First-principles data

HSE06, with a core hole and no reference gives Hf3Sb2O9 (C2) (element: O) an average O 1s binding energy (HSE06, core hole) of 528.24 eV.

LDA against the same mixture relaxed again predicts that Sc3SiB5 (R32) (compare: mixture) has a LDA energy relative to the mixture of competing phases of 28 meV per atom.

r²SCAN gives Nb8V2Tc4O7 (P4/mmm) a max. atomic moment of 1.28 μ_B, a magnetisation μ_0M of 0.00 T, a magnitude of the spin polarisation P at the Fermi energy of 0.00 % and a ferromagnetic stabilization energy relative to the lowest competing magnetic order of -123 meV per magnetic atom.

r²SCAN predicts that V3Co2PN (Fd-3m) has a magnetic moment of 0.57 μB/atom.